Calculations on Zr2CrMnFe2 in Cmcm with GGA-PBEsol (remark: without LO-TO splitting) yield a highest-frequency Γ mode without LO–TO splitting of 321 1/cm.
With HSE, we obtain for RuFe3Zn4 in P4/mmm (remark: doubtful: the cell isn't fully relaxed) a DOS near E_F (about ±0.2 eV) of 0.333 states/eV per atom, a spin polarization P close to the Fermi level of -31.04 % and a maximum local spin moment of 3.271 μ_B.
With r²SCAN, we obtain for Sc2InSe in P63/mmc a DOS near E_F (about ±0.2 eV) of 0.567 states/eV per atom, a Hill shear modulus of 43.20 GPa, an E_VRH of 108.5 GPa, a C11 of 114.6 GPa, a C12 of 41.34 GPa and a C13 of 58.36 GPa.
Calculations on Y2SeO6 in I-42m (-1% biaxial strain in the (110) plane) with GLLB-SC yield an effective mass of electrons of 0.89 m_0.
With HSE, we obtain for Lu2NBi in P4/nmm a mean atomic volume of 22.0 Å3/atom.
With optPBE-vdW, we obtain for GeCu3O4 in Pc (lattice fixed to that of SnCu3O4) a DOS near E_F (about ±0.4 eV) of 0.489 states/eV per atom, a spin polarization P close to the Fermi level of -27.97 % and a maximum local spin moment of 0.279 μ_B.
With DFT-LDA, we obtain for InGaAl2N3P in Cm (remark: doubtful: the gap is so narrow that the bands may be crossed or inverted) a calculated band gap E_g of 0.13 eV.
With HSE, we obtain for hexagonal WC in P-6m2 (-3% uniaxial strain along [11-20]) a calculated band gap E_g of 0.00 eV. In the lab, unstrained WC (P-6m2) shows a band gap of 0 eV (a metal, no gap).
Calculations on Pb2Sn3HgTe6 in C2/m ([010] axis strained uniaxially by -1.6%) with GGA-PBEsol yield a DOS near E_F (about ±0.4 eV) of 0.313 states/eV per atom and a σ (uniaxial, tension positive) of -0.760 GPa.
Calculations on In3GaAs4 in I4/mmm (-1.6% biaxial strain in the (001) plane) with PET-OMat-S (machine-learned potential) yield a mean atomic volume of 22.3 Å3/atom.
With GGA-PBEsol, we obtain for KLiZn3O4 in Cm (+1% biaxial strain in the (001) plane) an effective mass of electrons of 0.28 m_0.
Calculations on Hg2MgTe3 in P-3m1 with r²SCAN yield a mean atomic volume of 27.9 Å3/atom.